DFT results

Hf3Pb [Cmcm] / SevenNet-0 (machine-learned potential) (remark: doubtful) / shear modulus (Hill average) 17.21 GPa / Young's modulus (Hill average) 49.00 GPa / Poisson's ratio (Hill average) 0.423 / longitudinal speed of sound in a polycrystal 3.077 km/s / transverse speed of sound in a polycrystal 1.121 km/s / elastic Debye temperature 134.2 K
antifluorite magnesium methanide / PET-OMAD-S (machine-learned potential) / shear modulus (Hill average) 75.84 GPa / Young's modulus (Hill average) 180.0 GPa / elastic constant C11 276.4 GPa / elastic constant C12 5.57 GPa / elastic constant C44 50.37 GPa / Poisson's ratio (Hill average) 0.187
FeCo3Ni2 [Cmmm] / EAM (force field) / shear modulus (Hill average) 62.52 GPa / Young's modulus (Hill average) 166.9 GPa / Poisson's ratio (Hill average) 0.334 / longitudinal speed of sound in a polycrystal 5.374 km/s / transverse speed of sound in a polycrystal 2.680 km/s / elastic Debye temperature 401.0 K
Fe2CoNi3 [P2/m] / PET-OMat-S (machine-learned potential) / shear modulus (Hill average) 83.82 GPa / Young's modulus (Hill average) 217.4 GPa / Poisson's ratio (Hill average) 0.297 / longitudinal speed of sound in a polycrystal 5.788 km/s / transverse speed of sound in a polycrystal 3.112 km/s / elastic Debye temperature 463.9 K
ZrFeCo4 [F-43m] / PET-OMat-S (machine-learned potential) / shear modulus (Hill average) 47.97 GPa / Young's modulus (Hill average) 130.4 GPa / elastic constant C11 208.3 GPa / elastic constant C12 127.0 GPa / elastic constant C44 53.57 GPa / Poisson's ratio (Hill average) 0.359
Zn2CrAl3O8 [R-3m] / rigid-ion Morse (force field) / shear modulus (Hill average) 86.00 GPa / Young's modulus (Hill average) 228.0 GPa / elastic constant C11 348.9 GPa / elastic constant C12 159.0 GPa / elastic constant C13 137.6 GPa / elastic constant C33 395.9 GPa
PtV2Ge4 [R-3m] / MACE-MPA-0 (machine-learned potential) / shear modulus (Hill average) 53.30 GPa / Young's modulus (Hill average) 139.4 GPa / elastic constant C11 154.5 GPa / elastic constant C12 87.60 GPa / elastic constant C13 105.4 GPa / elastic constant C33 205.4 GPa
Al7Mn2 [C2/m] / PET-OMat-S (machine-learned potential) / shear modulus (Hill average) 58.96 GPa / Young's modulus (Hill average) 150.1 GPa / Poisson's ratio (Hill average) 0.273 / longitudinal speed of sound in a polycrystal 7.022 km/s / transverse speed of sound in a polycrystal 3.923 km/s / elastic Debye temperature 534.6 K
dinickel nitride [Pbcn] / SevenNet-0 (machine-learned potential) (remark: doubtful: it relaxed to a cell whose proportions differ from the given one's by over 8%) / shear modulus (Hill average) 20.46 GPa / Young's modulus (Hill average) 59.53 GPa / Poisson's ratio (Hill average) 0.455 / longitudinal speed of sound in a polycrystal 5.659 km/s / transverse speed of sound in a polycrystal 1.627 km/s / elastic Debye temperature 261.6 K
VWAs2 [Pmc21] / MACE-MPA-0 (machine-learned potential) / shear modulus (Hill average) 93.75 GPa / Young's modulus (Hill average) 237.6 GPa / Poisson's ratio (Hill average) 0.267 / longitudinal speed of sound in a polycrystal 5.413 km/s / transverse speed of sound in a polycrystal 3.050 km/s / elastic Debye temperature 402.2 K
Ru4Ni [Immm] / PET-OMat-S (machine-learned potential) / shear modulus (Hill average) 139.9 GPa / Young's modulus (Hill average) 357.8 GPa / Poisson's ratio (Hill average) 0.279 / longitudinal speed of sound in a polycrystal 6.279 km/s / transverse speed of sound in a polycrystal 3.477 km/s / elastic Debye temperature 486.9 K
ScNiGa [P-62m] / SevenNet-l3i5 (machine-learned potential) / shear modulus (Hill average) 19.10 GPa / Young's modulus (Hill average) 54.03 GPa / elastic constant C11 130.0 GPa / elastic constant C12 91.03 GPa / elastic constant C13 99.64 GPa / elastic constant C33 107.4 GPa
Cd5Mg2STe6 [Cm] / PET-OMat-S+D3(BJ) (machine-learned potential) / shear modulus (Hill average) 12.62 GPa / Young's modulus (Hill average) 34.35 GPa / Poisson's ratio (Hill average) 0.360 / longitudinal speed of sound in a polycrystal 3.357 km/s / transverse speed of sound in a polycrystal 1.568 km/s / elastic Debye temperature 164.7 K
FeCo2Al3 [I4/mmm] / r2SCAN meta-GGA / shear modulus (Hill average) 142.8 GPa / Young's modulus (Hill average) 345.6 GPa / elastic constant C11 399.4 GPa / elastic constant C12 76.85 GPa / elastic constant C13 119.9 GPa / elastic constant C33 355.7 GPa
NiAu4 [I4/mmm] / EAM (force field) / shear modulus (Hill average) 32.28 GPa / Young's modulus (Hill average) 90.70 GPa / Poisson's ratio (Hill average) 0.405 / longitudinal speed of sound in a polycrystal 3.373 km/s / transverse speed of sound in a polycrystal 1.348 km/s / elastic Debye temperature 181.1 K
Na2AgF3 [P-3m1] / WC / shear modulus (Hill average) 10.08 GPa / Young's modulus (Hill average) 28.45 GPa / elastic constant C11 72.24 GPa / elastic constant C12 34.99 GPa / elastic constant C13 45.12 GPa
TeAsCl [P3m1] / PBEsol+D3(BJ) / shear modulus (Hill average) 25.13 GPa / Young's modulus (Hill average) 62.90 GPa / elastic constant C11 92.98 GPa / elastic constant C12 22.76 GPa / elastic constant C13 25.81 GPa
YbRuS3 [Pnma] / SevenNet-0 (machine-learned potential) (remark: doubtful: it relaxed to a cell whose proportions differ from the given one's by over 8%) / shear modulus (Hill average) 33.35 GPa / Young's modulus (Hill average) 90.53 GPa / Poisson's ratio (Hill average) 0.357 / longitudinal speed of sound in a polycrystal 4.594 km/s / transverse speed of sound in a polycrystal 2.164 km/s / elastic Debye temperature 280.5 K
dirubidium manganese tetrafluoride [I4/mmm] / SevenNet-0 (machine-learned potential) / shear modulus (Hill average) 17.68 GPa / Young's modulus (Hill average) 45.20 GPa / elastic constant C11 62.38 GPa / elastic constant C12 17.05 GPa / elastic constant C13 20.63 GPa / elastic constant C33 64.65 GPa
Ir8Cu [I4/mmm] / PET-OMat-S (machine-learned potential) / shear modulus (Hill average) 158.4 GPa / Young's modulus (Hill average) 404.1 GPa / elastic constant C11 511.9 GPa / elastic constant C12 181.2 GPa / elastic constant C13 207.0 GPa / elastic constant C33 488.2 GPa
Sr2NiO3Br [P4/nmm], constrained to the Sr2NiO3Cl lattice / PET-OMat-S (machine-learned potential) / shear modulus (Hill average) 42.03 GPa / Young's modulus (Hill average) 105.8 GPa / elastic constant C11 145.8 GPa / elastic constant C12 64.82 GPa / elastic constant C13 48.41 GPa / elastic constant C33 80.24 GPa
CTi2 [P-3m1] / GFN1-xTB (tight binding) / shear modulus (Hill average) 96.32 GPa / Young's modulus (Hill average) 250.3 GPa / elastic constant C11 331.8 GPa / elastic constant C12 130.1 GPa / elastic constant C13 147.4 GPa / elastic constant C33 361.0 GPa
ordered In0.5Ga0.5Al2BiSb2 [Cm] / PET-OMAD-S (machine-learned potential) / shear modulus (Hill average) 24.04 GPa / Young's modulus (Hill average) 61.29 GPa / Poisson's ratio (Hill average) 0.275 / longitudinal speed of sound in a polycrystal 3.793 km/s / transverse speed of sound in a polycrystal 2.114 km/s / elastic Debye temperature 223.5 K
spinel MgV2O4 / PET-OMat-S (machine-learned potential) (remark: not the ground state) / shear modulus (Hill average) 54.20 GPa / Young's modulus (Hill average) 146.2 GPa / elastic constant C11 205.2 GPa / elastic constant C12 138.8 GPa / elastic constant C44 75.31 GPa / Poisson's ratio (Hill average) 0.349